Simulation summary

When Ba(N3)Cl (P2_1/m) is calculated with r2SCAN shifted to the HSE06 gap, the optical absorption edge at 1 μm⁻¹ (direct transitions only) is 5.55 eV, the calculated absorption edge offset above Eg is 0.18 eV, the optical absorption edge at 10 μm⁻¹ (direct transitions only) is 5.79 eV, the α_dir(589 nm) is 0.00 per μm and the ideal solar cell efficiency η (thickness L = 0.5 μm, direct absorption) is 0.0 %.
We ran r2SCAN shifted to the HSE06 gap on Rb2NaNbOF5 (I4mm) and found that its optical absorption edge at 1 μm⁻¹ (direct transitions only) is 3.71 eV, its calculated absorption edge offset above Eg is 0.46 eV, its optical absorption edge at 10 μm⁻¹ (direct transitions only) is 7.69 eV, its α_dir(589 nm) is 0.00 per μm and its ideal solar cell efficiency η (thickness L = 0.5 μm, direct absorption) is 0.4 %.
When Cr5(PO4)4 (P-1) is calculated with r2SCAN+U shifted to the HSE06 gap, the optical absorption edge at 1 μm⁻¹ (direct transitions only) is 2.81 eV, the calculated absorption edge offset above Eg is 0.01 eV, the optical absorption edge at 10 μm⁻¹ (direct transitions only) is 5.25 eV, the α_dir(589 nm) is 0.00 per μm and the ideal solar cell efficiency η (thickness L = 0.5 μm, direct absorption) is 4.7 %.
When NaNdMo2O8 (I-4) is calculated with r2SCAN shifted to the HSE06 gap (remark: 4f levels left out), the optical absorption edge at 1 μm⁻¹ (direct transitions only) is 4.95 eV, the calculated absorption edge offset above Eg is 0.10 eV, the optical absorption edge at 10 μm⁻¹ (direct transitions only) is 5.30 eV, the α_dir(589 nm) is 0.00 per μm and the ideal solar cell efficiency η (thickness L = 0.5 μm, direct absorption) is 0.0 %.
We ran r2SCAN+U shifted to the HSE06 gap on LiMnO(PO4) (P-1) and found that its optical absorption edge at 1 μm⁻¹ (direct transitions only) is 3.01 eV, its calculated absorption edge offset above Eg is 0.26 eV, its optical absorption edge at 10 μm⁻¹ (direct transitions only) is 3.96 eV, its α_dir(589 nm) is 0.00 per μm and its ideal solar cell efficiency η (thickness L = 0.5 μm, direct absorption) is 4.5 %.
When SrCdGeCl6 (P4_2nm) is calculated with r2SCAN+rVV10 shifted to the HSE06 gap, the optical absorption edge at 1 μm⁻¹ (direct transitions only) is 4.12 eV, the calculated absorption edge offset above Eg is 0.01 eV, the optical absorption edge at 10 μm⁻¹ (direct transitions only) is 4.14 eV, the α_dir(589 nm) is 0.00 per μm and the ideal solar cell efficiency η (thickness L = 0.5 μm, direct absorption) is 0.0 %.
When K2LiAl3F12 (R-3m) is calculated with r2SCAN shifted to the HSE06 gap, the optical absorption edge at 1 μm⁻¹ (direct transitions only) is 9.26 eV, the calculated absorption edge offset above Eg is 0.30 eV, the optical absorption edge at 10 μm⁻¹ (direct transitions only) is 10.40 eV, the α_dir(589 nm) is 0.00 per μm and the ideal solar cell efficiency η (thickness L = 0.5 μm, direct absorption) is 0.0 %.
We ran r2SCAN shifted to the HSE06 gap on Ag2SeO3 (P2_1/c) and found that its optical absorption edge at 1 μm⁻¹ (direct transitions only) is 3.99 eV, its calculated absorption edge offset above Eg is 0.63 eV, its optical absorption edge at 10 μm⁻¹ (direct transitions only) is 4.41 eV, its α_dir(589 nm) is 0.00 per μm and its ideal solar cell efficiency η (thickness L = 0.5 μm, direct absorption) is 0.2 %.
We ran r2SCAN shifted to the HSE06 gap on Fr3Sr2F7 (I4/mmm) and found that its optical absorption edge at 1 μm⁻¹ (direct transitions only) is 7.47 eV, its calculated absorption edge offset above Eg is 0.20 eV, its optical absorption edge at 10 μm⁻¹ (direct transitions only) is 8.85 eV, its α_dir(589 nm) is 0.00 per μm and its ideal solar cell efficiency η (thickness L = 0.5 μm, direct absorption) is 0.0 %.
We ran r2SCAN shifted to the HSE06 gap on NaLiTeF6 (P4_2nm) and found that its optical absorption edge at 1 μm⁻¹ (direct transitions only) is 5.40 eV, its calculated absorption edge offset above Eg is 0.01 eV, its optical absorption edge at 10 μm⁻¹ (direct transitions only) is 5.40 eV, its α_dir(589 nm) is 0.00 per μm and its ideal solar cell efficiency η (thickness L = 0.5 μm, direct absorption) is 0.0 %.
When Fr2HfS3 (Cmcm) is calculated with r2SCAN+rVV10 shifted to the HSE06 gap, the optical absorption edge at 1 μm⁻¹ (direct transitions only) is 2.99 eV, the calculated absorption edge offset above Eg is 0.00 eV, the optical absorption edge at 10 μm⁻¹ (direct transitions only) is 3.09 eV, the α_dir(589 nm) is 0.00 per μm and the ideal solar cell efficiency η (thickness L = 0.5 μm, direct absorption) is 4.6 %.
We ran r2SCAN shifted to the HSE06 gap on Na3WN3 (Cc) and found that its optical absorption edge at 1 μm⁻¹ (direct transitions only) is 3.18 eV, its calculated absorption edge offset above Eg is 0.33 eV, its optical absorption edge at 10 μm⁻¹ (direct transitions only) is 3.73 eV, its α_dir(589 nm) is 0.00 per μm and its ideal solar cell efficiency η (thickness L = 0.5 μm, direct absorption) is 3.4 %.
When Na2MnGeBr6 (R3) is calculated with r2SCAN+U+rVV10 shifted to the HSE06 gap, the optical absorption edge at 1 μm⁻¹ (direct transitions only) is 3.81 eV, the calculated absorption edge offset above Eg is 0.18 eV, the optical absorption edge at 10 μm⁻¹ (direct transitions only) is 4.02 eV, the α_dir(589 nm) is 0.00 per μm and the ideal solar cell efficiency η (thickness L = 0.5 μm, direct absorption) is 0.3 %.
We ran r2SCAN+rVV10 shifted to the HSE06 gap on CsAgBrF (P63mc) and found that its optical absorption edge at 1 μm⁻¹ (direct transitions only) is 3.40 eV, its calculated absorption edge offset above Eg is 0.02 eV, its optical absorption edge at 10 μm⁻¹ (direct transitions only) is 5.75 eV, its α_dir(589 nm) is 0.00 per μm and its ideal solar cell efficiency η (thickness L = 0.5 μm, direct absorption) is 1.7 %.
When MnNb4O12 (P1) is calculated with r2SCAN+U shifted to the HSE06 gap, the optical absorption edge at 1 μm⁻¹ (direct transitions only) is 3.68 eV, the calculated absorption edge offset above Eg is 0.25 eV, the optical absorption edge at 10 μm⁻¹ (direct transitions only) is 4.27 eV, the α_dir(589 nm) is 0.00 per μm and the ideal solar cell efficiency η (thickness L = 0.5 μm, direct absorption) is 0.7 %.
We ran r2SCAN+rVV10 shifted to the HSE06 gap on Rb3K4AgCl8 (C2/m) and found that its optical absorption edge at 1 μm⁻¹ (direct transitions only) is 5.85 eV, its calculated absorption edge offset above Eg is 1.05 eV, its optical absorption edge at 10 μm⁻¹ (direct transitions only) is 6.51 eV, its α_dir(589 nm) is 0.00 per μm and its ideal solar cell efficiency η (thickness L = 0.5 μm, direct absorption) is 0.0 %.
We ran r2SCAN+rVV10 shifted to the HSE06 gap on C11H15ClN4O (P-1) and found that its optical absorption edge at 1 μm⁻¹ (direct transitions only) is 4.05 eV, its calculated absorption edge offset above Eg is 0.01 eV, its optical absorption edge at 10 μm⁻¹ (direct transitions only) is 4.08 eV, its α_dir(589 nm) is 0.00 per μm and its ideal solar cell efficiency η (thickness L = 0.5 μm, direct absorption) is 0.0 %.
We ran r2SCAN+U+rVV10 shifted to the HSE06 gap on RbMnInCl4 (P2_1/m) and found that its optical absorption edge at 1 μm⁻¹ (direct transitions only) is 3.46 eV, its calculated absorption edge offset above Eg is 0.00 eV, its optical absorption edge at 10 μm⁻¹ (direct transitions only) is 3.73 eV, its α_dir(589 nm) is 0.00 per μm and its ideal solar cell efficiency η (thickness L = 0.5 μm, direct absorption) is 1.4 %.
When RbK2CdF5 (Immm) is calculated with r2SCAN shifted to the HSE06 gap, the optical absorption edge at 1 μm⁻¹ (direct transitions only) is 7.15 eV, the calculated absorption edge offset above Eg is 0.93 eV, the optical absorption edge at 10 μm⁻¹ (direct transitions only) is 7.82 eV, the α_dir(589 nm) is 0.00 per μm and the ideal solar cell efficiency η (thickness L = 0.5 μm, direct absorption) is 0.0 %.
We ran r2SCAN+rVV10 shifted to the HSE06 gap on C11H5F4NO (P-1) and found that its optical absorption edge at 1 μm⁻¹ (direct transitions only) is 3.47 eV, its calculated absorption edge offset above Eg is 0.02 eV, its optical absorption edge at 10 μm⁻¹ (direct transitions only) is 3.52 eV, its α_dir(589 nm) is 0.00 per μm and its ideal solar cell efficiency η (thickness L = 0.5 μm, direct absorption) is 1.4 %.
We ran r2SCAN+rVV10 shifted to the HSE06 gap on Sr4PbCl10 (I4/m) and found that its optical absorption edge at 1 μm⁻¹ (direct transitions only) is 5.86 eV, its calculated absorption edge offset above Eg is 0.14 eV, its optical absorption edge at 10 μm⁻¹ (direct transitions only) is 5.89 eV, its α_dir(589 nm) is 0.00 per μm and its ideal solar cell efficiency η (thickness L = 0.5 μm, direct absorption) is 0.0 %.
When KH2PO2 (C2/c) is calculated with r2SCAN shifted to the HSE06 gap, the optical absorption edge at 1 μm⁻¹ (direct transitions only) is 7.13 eV, the calculated absorption edge offset above Eg is 0.40 eV, the optical absorption edge at 10 μm⁻¹ (direct transitions only) is 7.56 eV, the α_dir(589 nm) is 0.00 per μm and the ideal solar cell efficiency η (thickness L = 0.5 μm, direct absorption) is 0.0 %.
When Cs3RbTl2F6 (C2/m) is calculated with r2SCAN shifted to the HSE06 gap, the optical absorption edge at 1 μm⁻¹ (direct transitions only) is 5.43 eV, the calculated absorption edge offset above Eg is 0.31 eV, the optical absorption edge at 10 μm⁻¹ (direct transitions only) is 5.53 eV, the α_dir(589 nm) is 0.00 per μm and the ideal solar cell efficiency η (thickness L = 0.5 μm, direct absorption) is 0.0 %.
When BiCl2F (Immm) is calculated with r2SCAN shifted to the HSE06 gap with spin–orbit coupling, the optical absorption edge at 1 μm⁻¹ (direct transitions only) is 3.19 eV, the calculated absorption edge offset above Eg is 0.39 eV, the optical absorption edge at 10 μm⁻¹ (direct transitions only) is 3.40 eV, the α_dir(589 nm) is 0.00 per μm and the ideal solar cell efficiency η (thickness L = 0.5 μm, direct absorption) is 2.4 %.
When KLiPbO3 (P2_1/m) is calculated with r2SCAN shifted to the HSE06 gap, the optical absorption edge at 1 μm⁻¹ (direct transitions only) is 2.86 eV, the calculated absorption edge offset above Eg is 0.18 eV, the optical absorption edge at 10 μm⁻¹ (direct transitions only) is 3.68 eV, the α_dir(589 nm) is 0.00 per μm and the ideal solar cell efficiency η (thickness L = 0.5 μm, direct absorption) is 5.5 %.
We ran r2SCAN shifted to the HSE06 gap on PrZr2F11 (Ibam) (remark: 4f levels left out) and found that its optical absorption edge at 1 μm⁻¹ (direct transitions only) is 8.63 eV, its calculated absorption edge offset above Eg is 0.32 eV, its optical absorption edge at 10 μm⁻¹ (direct transitions only) is 8.97 eV, its α_dir(589 nm) is 0.00 per μm and its ideal solar cell efficiency η (thickness L = 0.5 μm, direct absorption) is 0.0 %.
When MnCmGeO5 (P-1) is calculated with r2SCAN+U shifted to the HSE06 gap, the optical absorption edge at 1 μm⁻¹ (direct transitions only) is 3.19 eV, the calculated absorption edge offset above Eg is 0.25 eV, the optical absorption edge at 10 μm⁻¹ (direct transitions only) is 4.23 eV, the α_dir(589 nm) is 0.00 per μm and the ideal solar cell efficiency η (thickness L = 0.5 μm, direct absorption) is 2.3 %.
We ran r2SCAN shifted to the HSE06 gap on RbPbAsO4 (P2_1/m) and found that its optical absorption edge at 1 μm⁻¹ (direct transitions only) is 4.65 eV, its calculated absorption edge offset above Eg is 0.00 eV, its optical absorption edge at 10 μm⁻¹ (direct transitions only) is 5.23 eV, its α_dir(589 nm) is 0.00 per μm and its ideal solar cell efficiency η (thickness L = 0.5 μm, direct absorption) is 0.0 %.
We ran r2SCAN+rVV10 shifted to the HSE06 gap on C17H18N2OS (P-1) and found that its optical absorption edge at 1 μm⁻¹ (direct transitions only) is 4.01 eV, its calculated absorption edge offset above Eg is 0.19 eV, its optical absorption edge at 10 μm⁻¹ (direct transitions only) is 4.29 eV, its α_dir(589 nm) is 0.00 per μm and its ideal solar cell efficiency η (thickness L = 0.5 μm, direct absorption) is 0.0 %.
When inverse spinel CuGa2O4 (Imma) is calculated with r2SCAN shifted to the HSE06 gap, the optical absorption edge at 1 μm⁻¹ (direct transitions only) is 3.21 eV, the calculated absorption edge offset above Eg is 0.00 eV, the optical absorption edge at 10 μm⁻¹ (direct transitions only) is 3.31 eV, the α_dir(589 nm) is 0.00 per μm and the ideal solar cell efficiency η (thickness L = 0.5 μm, direct absorption) is 2.6 %.
When C12H12N2O4 (P-1) is calculated with r2SCAN+rVV10 shifted to the HSE06 gap, the optical absorption edge at 1 μm⁻¹ (direct transitions only) is 4.39 eV, the calculated absorption edge offset above Eg is 0.19 eV, the optical absorption edge at 10 μm⁻¹ (direct transitions only) is 4.61 eV, the α_dir(589 nm) is 0.00 per μm and the ideal solar cell efficiency η (thickness L = 0.5 μm, direct absorption) is 0.0 %.
We ran r2SCAN shifted to the HSE06 gap on TlNdP4O12 (P2_1/c) (remark: 4f levels left out) and found that its optical absorption edge at 1 μm⁻¹ (direct transitions only) is 6.84 eV, its calculated absorption edge offset above Eg is 0.07 eV, its optical absorption edge at 10 μm⁻¹ (direct transitions only) is 6.91 eV, its α_dir(589 nm) is 0.00 per μm and its ideal solar cell efficiency η (thickness L = 0.5 μm, direct absorption) is 0.0 %.